Simulation summary

| crystal | space group | system | method | remark | result |
|---|---|---|---|---|---|
| monoclinic hafnium oxide | P2_1/c | Nb replacing Hf paired with an O-site vacancy, charge 0, spin 1/2, on the O site with 4 Hf at a mean 2.20 Å, about C1 symmetry, nucleus: Hf with 6 O at 2.06 to 2.19 Å, 3.35 Å from the atom with the most spin | DD-PBE0 on HSE06 geometries | - | net spin on the atom (in its Voronoi cell) -0.008 electrons |
| HfZrO4 | Pc | C on O's site next to Ti on Hf's site, polar orthorhombic phase, Hf and Zr in alternate (001) planes, charge +1, spin 1/2, on the O site with 2 Hf and 1 Zr at a mean 2.11 Å, about C1 symmetry, nucleus: Zr with 6 O at 2.03 to 2.28 Å and 1 C at 2.59 Å, 2.59 Å from the atom with the most spin | PBEsol on HSE06 geometries | this charge is never the stable one | net spin on the atom (in its Voronoi cell) 0.088 electrons |
| 4H-silicon carbide | - | Au at an interstitial site, 4H polytype, charge +2, spin 1/2, about Cs symmetry, nucleus: Au with 4 C at 2.04 to 2.38 Å and 1 Si at 2.31 Å, part of the defect, 2.1 Å from the atom with the most spin | HSE | - | net spin on the atom (in its Voronoi cell) 0.167 electrons; net p spin on the atom (in its PAW sphere) 0.086 electrons; net d spin on the atom (in its PAW sphere) 0.074 electrons |
| cubic yttrium oxide | - | Bi replacing Y, charge -3, spin 1/2, on the Y site with 6 O at a mean 2.28 Å, about C1 symmetry, nucleus: Bi with 2 O at 2.36 to 2.41 Å, part of the defect and with the most spin | PBEsol on HSE06 geometries | this charge is never the stable one | net spin on the atom (in its Voronoi cell) 0.438 electrons |
| hexagonal La2O3 | P-3m1 | Al on La's site next to a vacancy of O, charge -1, spin 1/2, on the O site with 4 La at a mean 2.39 Å, about Cs symmetry, nucleus: La with 7 O at 2.36 to 2.77 Å, 4.01 Å from the atom with the most spin, mean of 2 alike | PBEsol on HSE06 geometries | - | net spin on the atom (in its Voronoi cell) 0.004 electrons |
| monoclinic ZrO2 | P21/c | Ag on Zr's site, charge -2, spin 1/2, about C1 symmetry, nucleus: Zr with 7 O at 1.97 to 2.28 Å, 3.84 Å from the atom with the most spin | DD-PBE0 on HSE06 geometries | - | net spin on the atom (in its Voronoi cell) 0.008 electrons |
| diamond cubic silicon | Fd-3m | Rh at an interstitial site, charge +1, spin 1, about Td symmetry, nucleus: Si with 4 Si at 2.35 Å, 4.75 Å from the atom with the most spin, mean of 4 alike | PBEsol on HSE06 geometries | not a gapped ground state in this method | net spin on the atom (in its Voronoi cell) 0.003 electrons |
| wurtzite gallium nitride | - | Mg replacing Ga paired with P replacing N, charge 0, spin 1/2, about C3v symmetry, nucleus: P with 3 Ga at 2.23 Å and 1 Mg at 2.49 Å, part of the defect and with the most spin | r2SCAN on HSE06 geometries | - | net spin on the atom (in its Voronoi cell) 0.492 electrons |